| Formula | Space group | Method | Result |
|---|---|---|---|
| LaZnGaAl2 | I-4m2, no. 119 | r²SCAN | resistivity times mean free path along worst axis 41.1 ×10⁻¹⁶ Ω m² |
| CsRb2Pa3S8 | Cm | r2SCAN+rVV10 | magnetic moment 0.0 μB per atom |
| Y4PdPt3 | Pm | r²SCAN | field gradient Vzz (Pd) -7.12 ×10²¹ V/m²; field gradient's asymmetry (Pd) 0.39; quadrupole coupling size (Pd) 114 MHz; highest NQR line (Pd) 33.1 MHz |
| ordered CsK0.5Na0.5Se | Ibam, no. 72 | r2SCAN+rVV10 | distance to the next valence band 0.00 eV |
| YMg3Cu | I4mm, no. 107 | r²SCAN | width of hyperbolic range 0.00 eV; mean interband ε2 from 800 to 2500 nm 29 |
| CsTl3(SeO3)2 | P-3 | HSE06 | calculated least direct gap 4.11 eV; calculated band gap with spin-orbit coupling 3.55 eV; calculated least direct gap with spin-orbit coupling 3.74 eV |
| La3Zn2Al9 | Immm, no. 71 | r²SCAN | states at the Fermi level per eV per atom of its element (La 5d) 0.47; states at the Fermi level per eV per atom of its element (La 4f) 0.073; states at the Fermi level per eV per atom of its element (Zn 3d) 0.012; states at the Fermi level per eV per atom of its element (Al 3p) 0.17 |
| KPuSn2Br8 | P2/m, no. 10 | HSE06 | calculated least direct gap 2.78 eV |
| HoRh3B2 | P6/mmm, no. 191 | r²SCAN | interband ε2 (3 eV) 13; interband ε2 (5 eV) 8.1 |
| Mn7F16 | R-3, no. 148 | r2SCAN+U | mean Bader charge (Mn) 1.78 e; mean Bader charge (F) -0.78 e |
| InRhTeO6 | P-31c | r²SCAN | distance to the next valence band 0.00 eV |
| La2MnSnO6 | R-3, no. 148 | HSE06 | sizes of the largest moments within atomic spheres (Mn) 4.22 μB |